Simulation summary

Q: What does r2SCAN give for Si at the Σ17 (530)[001] STGB in bcc W (most energetically favourable site, 1 impurity atom per 0.88 nm²)?
A: The shortest Si-W distance from the solute is 2.32 Å, the Bader charge of the Si solute is -0.44 e and the Voronoi volume of the Si solute is 13.0 Å³.